Relaxed structures from a DFT study of an ordered monolayer of the thiol C6H6S (R-SH → RS* + ½ H2, R = phenyl) on bare Ta(110)

They can include metastable forms, forms that only their symmetry keeps from distorting, and reference structures, such as a clean host or a free molecule. Many lattices were held, and may come from another functional. Learned potentials proposed many of the starting structures, and made any amorphous part.

A slab (12 C, 10 H, 2 S and 24 Ta atoms), relaxed in rev-vdW-DF2 with the first 12 atoms held:
48
Lattice="-4.754 5.3786 0 -3.8032 -5.3786 0 0 0 30" pbc="T T F"
Ta -2.852 -4.034 1
Ta -6.656 -1.345 1
Ta -3.803 -1.345 1
Ta -0.951 -1.345 1
Ta -4.754 1.345 1
Ta -1.902 1.345 1
Ta -4.754 -2.689 3.329
Ta -1.902 -2.689 3.329
Ta -5.705 0 3.329
Ta -2.852 0 3.329
Ta 0 0 3.329
Ta -3.803 2.689 3.329
Ta -2.863 -4.029 5.649
Ta -3.806 -1.352 5.645
Ta -6.643 -1.313 5.634
Ta -0.953 -1.327 5.618
Ta -4.776 1.329 5.633
Ta -1.904 1.363 5.639
Ta -1.965 -2.576 7.927
Ta -3.797 2.712 7.946
Ta -5.672 0.036 8.026
Ta -0.064 0.03 8.001
Ta -2.852 0.068 8.036
Ta -4.82 -2.676 8.185
S -7.235 1.168 9.692
S -5.272 3.658 9.732
C -4.047 1.149 9.93
C -1.601 0.968 10.058
C -3.896 2.593 10.123
C -6.408 -2.17 10.213
C -2.906 0.312 10.234
H -5.008 0.729 10.273
C -5.237 -2.962 10.352
H -6.354 -1.128 10.525
H -0.827 0.397 10.559
H -3.025 -0.513 10.941
H -4.461 -2.635 11.05
C -7.28 1.225 11.519
H -1.969 -2.067 11.608
H -4.113 4.539 11.803
C -2.228 -2.954 12.181
C -7.645 0.101 12.277
C -2.264 -2.887 13.574
C -7.676 0.178 13.671
H -2.032 -1.939 14.066
H -4.151 4.667 14.242
C -7.36 1.368 14.328
H -7.388 1.42 15.418

A slab (12 C, 10 H, 2 S and 28 Ta atoms), relaxed in rev-vdW-DF2 with the first 14 atoms held:
52
Lattice="-9.5081 2.6893 0 -0.9508 -5.3786 0 0 0 30" pbc="T T F"
Ta -2.852 -4.034 1
Ta -9.508 -1.345 1
Ta -6.656 -1.345 1
Ta -3.803 -1.345 1
Ta -0.951 -1.345 1
Ta -7.606 1.345 1
Ta -4.754 1.345 1
Ta -7.606 -2.689 3.329
Ta -4.754 -2.689 3.329
Ta -1.902 -2.689 3.329
Ta -8.557 0 3.329
Ta -5.705 0 3.329
Ta -2.852 0 3.329
Ta 0 0 3.329
Ta -5.679 -4.006 5.638
Ta -6.658 -1.343 5.635
Ta -3.818 -1.347 5.649
Ta -7.639 1.305 5.595
Ta -2.816 -4.013 5.66
Ta -0.989 -1.355 5.673
Ta -9.486 -1.327 5.65
Ta -7.717 -2.787 7.821
Ta -4.787 -2.604 8.002
Ta -0.032 -0.067 7.991
Ta -8.54 0.017 7.99
Ta -2.831 0.014 7.971
Ta -5.664 0.12 7.996
Ta -1.842 -2.67 8.285
S -6.796 -1.371 9.558
C -2.395 -4.679 9.813
S -4.188 1.071 9.859
C -9.728 1.277 9.991
C -1.103 -5.301 10.14
H -2.458 -3.608 10.069
C -2.71 0.072 10.156
C -2.717 -1.322 10.417
H -8.835 0.747 10.379
C -1.47 -2.026 10.487
H -3.62 -1.787 10.828
H -9.95 -2.15 10.879
H -7.159 2.008 11.098
H -1.358 -2.805 11.248
C -6.824 -1.655 11.337
C -7.595 -2.721 11.813
H -5.501 -0.017 11.833
C -6.104 -0.842 12.216
C -7.672 -2.953 13.186
C -6.168 -1.1 13.587
H -7.332 1.601 13.558
C -6.959 -2.144 14.076
H -5.599 -0.472 14.277
H -7.017 -2.33 15.15
